Calculated properties

compound, case, theory, remark, quadrupole coupling C_Q of ¹⁷O [MHz], field-gradient asymmetry η
low-density amorphous InGaZnO₄ (4.75 g/cm³), "O atom (neighbours Ga at 1.83 Å (which has 4 O), Zn at 1.90 Å (4 O), Ga at 1.96 Å (3 O); 2.8 Å from the defect) at interstitial H (charge -1; as H on metal; nearest metals Ga at 1.5 Å, Ga at 3.6 Å, Ga at 3.6 Å and Zn at 3.9 Å)", DFT (r2SCAN), such values missed their lab check; a learned potential made the glass; usually not the lowest form at this charge, 5.75, 0.45